DFT results

Compound	System	Theory	Remark	Transition level above valence band of 4H-SiC (+2/+1) [eV]	Transition level above valence band of 4H-SiC (+1/0) [eV]
O on C's site near the interface of nitrided SiO2 on the polar faces of 4H-SiC	3.3 Å deep on the 4H-SiC side of interface 1, nitrided SiO₂/Si-face 4H-SiC(0001)	HSE	one site in one model; this method missed its lab check	1.88	2.30